- outward diffusion of N at the Si-terminated NiSi2(111) surface, the most weakly bound atom of an adsorbed layer of 5.9 N atoms/nm² (3 per cell), with the others left on the surface, from its most stable site up to 2.58 Å deep to that on the surface: BEEF-vdW on rescaled rev-vdW-DF2 geometries (remark: not checked against measurements; the layer reconstructs the surface, and other reconstructions may be lower; a whole plane shifted sideways, so it may depend on the slab's size; the saddle leads to a state with a displaced host atom) Ea (overall, without ZPE) 1.21 eV
- inward migration of O at the Si-terminated h-MoSi2(10-11) surface, O coverage 1.4 × 10¹⁴ cm⁻², on-surface → subsurface (to 2.15 Å depth), lowest-energy site for each: rev-vdW-DF2 (remark: not checked against measurements; the saddle leads to a state with a displaced host atom) Ea (overall, without ZPE) 2.46 eV, zero-point energy (ZPE) contribution to the activation barrier -0.04 eV, pre-exponential factor at 300 °C 8.8e+12 s⁻¹
- outdiffusion of atomic hydrogen at the silicon/titanium-terminated TiSi(210) surface, axes b < c < a, the most weakly bound atom of an adsorbed layer of 10.3 H atoms/nm² (10 per cell), with the others left on the surface, from its most stable site 2.15 to 4.3 Å deep to that up to 2.15 Å deep: rev-vdW-DF2 (remark: not checked against measurements; the saddle leads to a state with another adatom moved) Ea (overall, without ZPE) 0.75 eV, zero-point energy (ZPE) contribution to the activation barrier 0.02 eV, pre-exponential factor at 300 °C 9.4e+12 s⁻¹
- hydroxylated bixbyite In2O3(111), with 3.4 bridging OH per nm², etch step *In + *OH + HF(g) + HF(g) → *In-F + HF(g) + H2O(g) (HF turning OH into H2O, with a second HF as the proton's relay), 1.78 nm² cell: rev-vdW-DF2//r2SCAN+rVV10 (remark: not checked against measurements; a barrierless path may exist; a higher saddle may lie on the way; includes a rearrangement after desorption; the saddle covers only a later part of the step; the saddle may be that of another motion) maximum energy increase from any state to any later state along the reaction path, counting desorption 1.70 eV
- H/Si(100)-(2×1) with one H at each end of every dimer, reaction Si-H* + AlH3(NMe3) → Si-AlH2(NMe3)* + H2 (ligand exchange on a hydrogen-ended surface), 1.18 nm² supercell: HSE06-D3(BJ)//r2SCAN+rVV10 with a CCSD(T) cluster correction (remark: not checked against measurements; includes a rearrangement after desorption) overall barrier height including desorption, max(Ej − Ei) over all states i and later states j 1.50 eV
- migration of atomic fluorine out toward the Al-terminated (001) face of θ-phase CuAl2, adsorbate density 9.6 F nm⁻² (7/cell), subsurface-to-surface path of the weakest-bound atom between its lowest-energy sites, initial depth up to 2.15 Å, remaining adsorbates on the surface: rev-vdW-DF2 (remark: not checked against measurements; the layer reconstructs the surface, and other reconstructions may be lower; a whole plane shifted sideways, so it may depend on the slab's size; metastable, as a structure with a displaced host atom lies lower; the saddle leads to a state with a displaced host atom) Ea (overall, without ZPE) 0.35 eV, zero-point energy (ZPE) contribution to the activation barrier -0.01 eV
- fluorinated wurtzite ZnO(10-10) with 11.9 F/nm², ligand transfer F* + HI → I* + HF, which hands I to a top Zn atom (originally bonded to 4 F and 1 O), 1.34 nm² surface cell: r2SCAN+rVV10 (remark: this method missed its lab check on barriers; a more strongly bound state lies off this path; the surface is metastable, as it has a lower form) highest overall barrier between any state and a later state, with the desorption step counted 0.26 eV
- F diffusion toward the bulk at the Ru/Si-terminated (110) face of RuSi in the CsCl-type structure, the most weakly bound atom of an adsorbed layer of 5.5 F atoms/nm² (4 per cell), with the others left on the surface, from its most stable site on the surface to that 2.15 to 4.3 Å deep: BEEF-vdW on rescaled rev-vdW-DF2 geometries (remark: not checked against measurements; metastable, as a structure with another adatom moved lies lower; a lower route may have been missed; a lower minimum on the outer side makes the barrier from there higher; the saddle leads to a state with a displaced host atom; the saddle leads to a state with another adatom moved) Ea (overall, without ZPE) 4.88 eV
- hydroxylated m-HfO2(-111) (2.3 terminal OH nm⁻², 2.3 bridging OH nm⁻²), reaction O-H* + O-Hf(NMe2)3* → (O)2Hf(NMe2)2* + HNMe2 (later ligand exchange; following O-H* + Hf(NMe2)4 → O-Hf(NMe2)3* + HNMe2; the grafted Hf is bonded to two O of the surface), 1.31 nm² surface cell: r2SCAN+rVV10 (remark: this method missed its lab check on barriers; the path ends above the lowest product, and the step's own rise may be far lower) energetic span δE, max(Ej − Ei) with state j after state i, desorption included 1.82 eV
- outward diffusion of O at the stepped Rh(211) surface, the most weakly bound atom of an adsorbed layer of 5.6 O atoms/nm² (4 per cell), with the others left on the surface, from its most stable site 2.15 to 4.3 Å deep to that up to 2.15 Å deep: rev-vdW-DF2 (remark: not checked against measurements) Ea (overall, without ZPE) 1.14 eV, zero-point energy (ZPE) contribution to the activation barrier -0.04 eV, pre-exponential factor at 300 °C 9.7e+12 s⁻¹
- N diffusion toward the bulk at the tetragonal WSi2(112) surface with Si termination, N_ads → N_sub for the weakest-bound of 4 adatoms per cell (4.8 atoms nm⁻²), minimum-energy sites, subsurface site taken within the first 2.15 Å, coadsorbates staying on the surface: BEEF-vdW on rescaled rev-vdW-DF2 geometries (remark: not checked against measurements; the saddle leads to a state with a displaced host atom) Ea (overall, without ZPE) 1.94 eV
- (110) MgF2 surface, ligand transfer F* + SiHCl(CH3)2 → H* + SiFCl(CH3)2, which hands H to a top Mg atom (originally bonded to 5 F), 1.58 nm² surface cell: RPBE//r2SCAN+rVV10 (remark: r2SCAN+rVV10 missed its lab check on barriers; a lower path may exist; the barrier may be largely the molecule's release from another site; the ligand ends on another atom) highest overall barrier between any state and a later state, with the desorption step counted 1.81 eV
- F ingress at the Si-terminated (011) face of IrSi, b<a<c, 1.3 F/nm², from the preferred site on the surface down to the preferred site no deeper than 2.15 Å: rev-vdW-DF2 (remark: not checked against measurements; the saddle leads to a state with a displaced host atom) Ea (overall, without ZPE) 5.56 eV, zero-point energy (ZPE) contribution to the activation barrier -0.01 eV, pre-exponential factor at 300 °C 1.9e+12 s⁻¹
- outward diffusion of C at the ferromagnetic Ni(111) surface, C areal density 2.1 nm⁻², from the energetically preferred site 2.15–4.3 Å below the surface to that in the top 2.15 Å: BEEF-vdW on rescaled rev-vdW-DF2 geometries (remark: the same calculation in rev-vdW-DF2 missed its lab check) Ea (overall, without ZPE) 1.81 eV
- glassy AlF3, ligand transfer F* + Sn(acac)2 → acac* + SnF(acac), which hands acac to a top Al atom (originally bonded to 5 F), 1.39 nm² surface cell: RPBE//r2SCAN+rVV10 (remark: r2SCAN+rVV10 missed its lab check on barriers; a higher saddle may lie on the way; a lower path may exist; a more strongly bound state lies off this path; one site of one small amorphous model; the barrier may be largely the molecule's release from another site; the saddle may be that of another motion) highest overall barrier between any state and a later state, with the desorption step counted 2.97 eV
- B penetration into Cu(100), B areal density 1.7 nm⁻², from the energetically preferred site in the top 2.15 Å to that 2.15–4.3 Å below the surface: RPBE on rescaled rev-vdW-DF2 geometries (remark: not checked against measurements; a host atom moved far off its site; metastable, as a structure with a displaced host atom lies lower; a whole plane shifted sideways, so it may depend on the slab's size) Ea (overall, without ZPE) 0.77 eV